When BiSbS₂F₂ (space group Pmn2₁) is calculated with LDA (VWN) (remark: doubtful: it includes the strain energy of another functional's geometry), the energy of mixing from BiSF and SbSF in the Pnma structure is 4.077 meV/atom.